First-principles data

Q: What does DFT-r2SCAN give for Ba3Pd4In4 intermetallic [I-43m, cubic]?
A: The mean Bader charge on barium atoms is 1.19 e, the mean Bader charge on palladium atoms is -0.81 e and the mean Bader charge on indium atoms is -0.08 e.

Q: What does DFT-r2SCAN give for Ni4Ca2GeP3 [P-4m2, tetragonal]?
A: The mean Bader charge on calcium atoms is 1.38 e, the mean Bader charge on nickel atoms is -0.11 e, the mean Bader charge on germanium atoms is 0.03 e and the mean Bader charge on phosphorus atoms is -0.78 e.